Calculated properties

Q: What does r²SCAN give for orthorhombic LiCrF$_{3}$ (lithium chromium fluoride) [Cmmm]?
A: The volume is 9.4 Å³/atom.

Task: estimate the r²SCAN result for tetragonal Mn$_{2}$FeZnC (manganese iron zinc carbide) [P4/mmm].
Answer: density 6.76 g/cm³, cohesive energy 4.09 eV/atom and states at Fermi level 0.355 per eV per atom

Task: estimate the r²SCANh result for tetragonal CsAlTiS$_{4}$ (cesium aluminum titanium sulfide) [I$\bar{4}$].
Answer: calculated band gap 2.92 eV

Q: What does r²SCAN give for cubic Li$_{2}$MgGe (lithium magnesium germanide) [Fm$\bar{3}$m]?
A: The bulk modulus is 43 GPa.

Task: estimate the derived from G0W0 with the Wannier-Mott model (from r²SCAN) result for rhombohedral LaNb$_{3}$O$_{6}$ (lanthanum niobium oxide) [R32].
Answer: calculated mismatch between the optical gap and 2.1 eV 0.42 eV

Task: estimate the r²SCAN+U+rVV10 result for monoclinic MnBF$_{6}$ [P2$_{1}$] (remark: the magnetic order is undecided).
Answer: largest atomic moment 3.28 μB, magnetisation 0.50 T and lead of parallel spins over the best other order 0.0 meV per magnetic atom

Q: What does r²SCAN give for tetragonal YSnP$_{2}$ (yttrium tin phosphide) [P4/nmm]?
A: The formation energy is -0.85 eV/atom.

Q: What does r²SCAN+U give for triclinic Mn$_{2}$Fe$_{5}$O$_{12}$ (manganese iron oxide) [P1]?
A: The density is 5.13 g/cm³ and the energy above competing phases is 75 meV/atom.

Task: estimate the r²SCAN result for RbUBe4As4 [P4/mmm].
Answer: density 5.84 g/cm³, energy above competing phases 21 meV/atom, cohesive energy 3.79 eV/atom and states at Fermi level 0.14 per eV per atom

Q: What does r²SCAN give for skutterudite-type NiP$_{3}$?
A: The net magnetic moment is 0.00 μB/atom.

Q: What does r²SCANh give for Ca2RuH4 [P42/mnm]?
A: The volume is 12.6 Å³/atom.

Q: What does r²SCAN give for LiRhGe [Pnma]?
A: The density is 6.47 g/cm³, the cohesive energy is 4.21 eV/atom and the states at Fermi level is 0.27 per eV per atom.